Computed values

DFT-PBEsol gives La4Pd2Sn5 [C2/m] a density of states within about 0.4 eV of the Fermi energy of 0.532 states/eV per atom.
vdW-DF-C09 gives Zn substituting for Au (site 1 of 3) in Y4Au3Al [Pmm2] (1 in 12) a density of states within about 0.4 eV of the Fermi energy of 0.888 states/eV per atom.
DFT (r2SCAN) gives a Cs-on-Ba substitution (site 2 of 3) in Ba3LaO12Ti4 [P4/mmm] (1/6 substitution) (remark: doubtful: the cells may differ in a second way, such as a distortion that only some of them made, so their differences needn't come from the stated change) a density of states within about 0.4 eV of the Fermi energy of 0.202 states/eV per atom.
MS0 gives a neutral vacant Ti site in CaGeIr2Ti [I-4m2] (simulation box of 25 atoms) a density of states within about 0.4 eV of the Fermi energy of 0.576 states/eV per atom.
DFT-PBEsol gives Al6Nb2Rh3W [Cmmm] a density of states within about 0.4 eV of the Fermi energy of 0.451 states/eV per atom, a shear modulus (VRH average) of 81.72 GPa, a Young's modulus (Voigt–Reuss–Hill average) of 213.7 GPa, a maximum zone-centre vibrational frequency of the computational cell of 379.6 cm-1, a mixing enthalpy with respect to P4/mmm NbRhAl2 and P4/mmm WRhAl2 of -3.934 meV atom⁻¹ and a Hill-averaged Poisson ratio of 0.307.
HSE12s predicts that neutral H in an interstitial position in IrNb6W [Amm2] (simulation box of 32 atoms) has a density of states within about 0.4 eV of the Fermi energy of 0.548 states/eV per atom.
Experiment gives FePd3 (Pm-3m) an ordered moment of 3 μB (Cu3Au (L1_2) type, ordered, for Fe, extrapolated to 0 K, neutron diffraction and magnetization). DFT-PBEsol gives L12 FePd3 a density of states within about 0.4 eV of the Fermi energy of 1.028 states/eV per atom, a spin polarization around the Fermi energy of -49.31 % and a maximum local spin moment of 3.329 Bohr magnetons.
SCAN+rVV10 gives neutral Mo on the Ta site in Mo2Se2TaTe4 [P3m1] (simulation box of 36 atoms) a density of states within about 0.4 eV of the Fermi energy of 0.492 states/eV per atom.
r2SCAN+SOC gives a Ga-on-In substitution (site 3 of 5) in Au4In5Sn3 [Cm] (1/15 substitution) a density of states within about 0.4 eV of the Fermi energy of 0.323 states/eV per atom.
hybrid DFT (HSE06) gives Al7Y3Zn4 [C2/m] a density of states within about 0.4 eV of the Fermi energy of 0.301 states/eV per atom.
optB88-vdW predicts that a Ti-on-Zr substitution in Ir3PtSi4Zr2 [C222] (1/6 substitution) has a density of states within about 0.4 eV of the Fermi energy of 0.423 states/eV per atom.
optB86b-vdW gives a neutral Mo interstitial in MoPt2Si3 [Pmc2_1] (simulation box of 24 atoms) a density of states within about 0.4 eV of the Fermi energy of 0.310 states/eV per atom.